First-principles data

We ran DFT-r2SCAN on Va_Ge[0] (site 2 of 3) in Ge3S2Se2Sn (R3m) (32 atoms per supercell, pure elements as reference) (remark: doubtful: it relaxed to a cell whose proportions differ from the given one's by over 8%) and found that its defect formation enthalpy ΔH_f is 0.3 eV.
We ran DFT-r2SCAN on Va_Nb[0] (site 1 of 2) in N5Nb3V2 (P-6m2) (40 atoms per supercell, pure elements as reference) and found that its defect formation enthalpy ΔH_f is 3.8 eV.